With r2SCAN meta-GGA, we obtain for HfScNO2 (space group I212121) a harmonic average of the effective mass of holes over crystal directions of 0.951 m₀.
With r2SCAN meta-GGA, we obtain for Pb3O2Br2 (space group C2/m) a harmonic average of the effective mass of holes over crystal directions of 0.714 m₀.